Calculated properties

* CrB-type YGe: r2SCAN ρ × λ (worst axis) 69.8 ×10⁻¹⁶ Ω m²
* Gd₃Mg₃HgIn₂ (space group P-62m): r2SCAN ρ × λ (worst axis) 95.8 ×10⁻¹⁶ Ω m²
* Pt₅GeAs (space group P4/mmm): r2SCAN ρ × λ (worst axis) 18.6 ×10⁻¹⁶ Ω m²
* TiV₈W₃ (space group P3m1): r2SCAN ρ × λ (worst axis) 30.0 ×10⁻¹⁶ Ω m²
* YScAgAu (space group P4mm): r2SCAN ρ × λ (worst axis) 17.9 ×10⁻¹⁶ Ω m²
* Mn₂Pd₉Te (space group P4/mmm): r2SCAN ρ × λ (worst axis) 17.5 ×10⁻¹⁶ Ω m², spin polarization of the current 32 %
* Pd₃AuBi₂Sb₆ (space group R-3): r2SCAN ρ × λ (worst axis) 27.3 ×10⁻¹⁶ Ω m²
* La₂CuZnAl₆ (space group P4mm): r2SCAN ρ × λ (worst axis) 57.0 ×10⁻¹⁶ Ω m²
* Nb₂Ni₂Ru (space group P4/mbm): r2SCAN ρ × λ (worst axis) 18.8 ×10⁻¹⁶ Ω m²
* Ir₂GeAs (space group Pmc2₁): r2SCAN ρ × λ (worst axis) 53.0 ×10⁻¹⁶ Ω m²
* ScPuSe₂ (space group R-3m): r2SCAN ρ × λ (worst axis) 31.8 ×10⁻¹⁶ Ω m², spin polarization of the current -65 %
* Mn₂Ru₃Ga (space group Cmmm): r2SCAN ρ × λ (worst axis) 19.9 ×10⁻¹⁶ Ω m²